Within revPBE+D3(BJ), Al$_{3}$PAs$_{2}$ (space group P3m1) is found to have a hole mass (harmonic mean over directions) of 0.291 m_e, a shear modulus (Hill average) of 45.09 GPa, a Young's modulus (Hill average) of 114.2 GPa, an elastic constant C11 of 151.3 GPa and an elastic constant C12 of 51.81 GPa.

RuCoAl$_{2}$ (space group P4/mmm) ((001) biaxial strain, ε = -1.6%) was studied in DFT (PBEsol), where its calculated band gap equals 0.00 eV.

AlGaP$_{2}$ (space group P3m1) was studied in PET-OMat-S (machine-learned potential), where its bulk modulus equals 79 GPa.

Within DFT (PBE), YGa$_{3}$InN$_{5}$ (space group Imm2) is found to have a volume of 11.6 Å³/atom.

In5GaPAs5 (space group P3m1) (+1.5% biaxial strain in the (0001) plane) was studied in DFT (PBEsol), where its volume equals 27.4 Å³/atom.

Cd$_{3}$Al$_{2}$SiO$_{8}$ (space group Cm) was studied in DFT (r2SCAN), where its mean electron effective mass equals 0.34 m_e.

Within DFT (PBE), ScGa2AlO6 (space group R3) is found to have a bulk modulus of 194 GPa.

AlScCl$_{6}$ (space group R3) was studied in PET-OMat-S+D3(BJ) (machine-learned potential) (remark: without LO-TO splitting), where its highest zone-center phonon frequency equals 393 cm-1.